Co3Pt5 (Cmmm), interstitial Cu
functional: r²SCAN
remark: with one Co atom pushed out of its site
volume that one added Cu atom takes up: 12.9 Å³

Ga5CuO8 (#216), Cu_{i}
functional: r²SCAN
volume that one added Cu atom takes up: 18.6 Å³
change of the cell's net moment with one Cu atom added: 0.98 μB

α-NiS (P63/mmc), interstitial Cu
functional: r²SCAN
volume that one added Cu atom takes up: 9.6 Å³
change of the cell's net moment with one Cu atom added: 0.38 μB

Mn2CeGe4O12 (#125), Cu_{i}
functional: r2SCAN+U
volume that one added Cu atom takes up: 5.7 Å³
change of the cell's net moment with one Cu atom added: 0.51 μB

alpha′-Ga2S3 (#9), Cu_{i}
functional: r²SCAN
volume that one added Cu atom takes up: 11.1 Å³
change of the cell's net moment with one Cu atom added: 0.00 μB

Hg2CdTe2S (Cmc21), interstitial Cu
functional: r2SCAN+rVV10
volume that one added Cu atom takes up: 16.5 Å³
change of the cell's net moment with one Cu atom added: 0.00 μB